Simulation summary

DFT-r2SCAN gives V2PdPt9 (space group P4/mmm) a ρλ along the worst axis of 25.5 ×10⁻¹⁶ Ω m².

DFT-r2SCAN predicts that ScRuAl4 (space group Pmma) has a ρλ along the worst axis of 24.9 ×10⁻¹⁶ Ω m².

DFT-r2SCAN gives ordered Ba0.5Sr0.5Zn5 (space group Pmmm) a ρλ along the worst axis of 20.2 ×10⁻¹⁶ Ω m².

r2SCAN+rVV10 predicts that Ca2AgSb (space group P4/mmm) has a ρλ along the worst axis of 43.4 ×10⁻¹⁶ Ω m².

DFT-r2SCAN predicts that Ti3Pd4As4 (space group Pm) has a ρλ along the worst axis of 186 ×10⁻¹⁶ Ω m².

DFT-r2SCAN predicts that LaAu8Ga4 (space group I4/mmm) has a ρλ along the worst axis of 17.0 ×10⁻¹⁶ Ω m².

DFT-r2SCAN gives MoZn (space group I4/mmm) a ρλ along the worst axis of 29.5 ×10⁻¹⁶ Ω m².

DFT-r2SCAN gives Zr2RhSi (space group Pmc21) a ρλ along the worst axis of 32.1 ×10⁻¹⁶ Ω m².

DFT-r2SCAN gives CaY5Rh6 (space group Immm) a ρλ along the worst axis of 16.4 ×10⁻¹⁶ Ω m².

DFT-r2SCAN gives Ti2Ir5Si (space group Pbam) a ρλ along the worst axis of 47.8 ×10⁻¹⁶ Ω m².

DFT-r2SCAN predicts that Ta2VRu3 (space group Pmma) has a ρλ along the worst axis of 36.1 ×10⁻¹⁶ Ω m² and a transport spin polarization Pt of 1 %.

DFT-r2SCAN predicts that Y3Ni4B4C3 (space group I4/mmm) has a ρλ along the worst axis of 30.2 ×10⁻¹⁶ Ω m².

DFT-r2SCAN predicts that Y2Pt3AlSi4 (space group P-4m2) has a ρλ along the worst axis of 34.2 ×10⁻¹⁶ Ω m².

DFT-r2SCAN gives PaC2 (space group I4/mmm) a ρλ along the worst axis of 10.4 ×10⁻¹⁶ Ω m².

DFT-r2SCAN predicts that Mg3Au4Al7 (space group C2/m) has a ρλ along the worst axis of 19.4 ×10⁻¹⁶ Ω m².

DFT-r2SCAN gives WRuIr6 (space group P4/mmm) a ρλ along the worst axis of 6.90 ×10⁻¹⁶ Ω m².

DFT-r2SCAN gives CsCdZnF6 (space group Imma) a ρλ along the worst axis of 92.3 ×10⁻¹⁶ Ω m² and a transport spin polarization Pt of -100 %.

DFT-r2SCAN predicts that La3NiCu (space group C2/m) has a ρλ along the worst axis of 30.3 ×10⁻¹⁶ Ω m² and a transport spin polarization Pt of 11 %.

DFT-r2SCAN predicts that Y2Mg3Rh2 (space group C2/m) has a ρλ along the worst axis of 24.8 ×10⁻¹⁶ Ω m².

DFT-r2SCAN predicts that ZnAs (space group P-1) has a ρλ along the worst axis of 617 ×10⁻¹⁶ Ω m².

DFT-r2SCAN gives Sr3Ag4In7 (space group C2/m) a ρλ along the worst axis of 30.4 ×10⁻¹⁶ Ω m².

DFT-r2SCAN predicts that RaGa2 (space group P6/mmm) has a ρλ along the worst axis of 40.3 ×10⁻¹⁶ Ω m².

DFT-r2SCAN predicts that NiIrGa2 (space group P4/mmm) has a ρλ along the worst axis of 12.9 ×10⁻¹⁶ Ω m².

DFT-r2SCAN gives U6Mn (space group I4/mcm) a ρλ along the worst axis of 17.2 ×10⁻¹⁶ Ω m² and a transport spin polarization Pt of -15 %.

DFT-r2SCAN gives Ta3Rh2Ir (space group P4/mmm) a ρλ along the worst axis of 7.44 ×10⁻¹⁶ Ω m².

DFT-r2SCAN gives MgHfZr2 (space group R3m) a ρλ along the worst axis of 32.6 ×10⁻¹⁶ Ω m².

DFT-r2SCAN gives Fe2Ni7 (space group P-62m) a ρλ along the worst axis of 14.2 ×10⁻¹⁶ Ω m² and a transport spin polarization Pt of 64 %.

DFT-r2SCAN gives Ni2PdPtGe2 (space group P4mm) a ρλ along the worst axis of 33.0 ×10⁻¹⁶ Ω m².

DFT-r2SCAN predicts that Ag5OF4 (space group I4/m) has a ρλ along the worst axis of 140 ×10⁻¹⁶ Ω m² and a transport spin polarization Pt of -98 %.

DFT-r2SCAN predicts that MgRu5Al6 (space group Immm) has a ρλ along the worst axis of 29.4 ×10⁻¹⁶ Ω m².

DFT-r2SCAN gives Sc5Co2Au (space group I4/mcm) a ρλ along the worst axis of 42.4 ×10⁻¹⁶ Ω m².

DFT-r2SCAN predicts that Ca4Ag2ZnIn (space group R-3m) has a ρλ along the worst axis of 17.9 ×10⁻¹⁶ Ω m².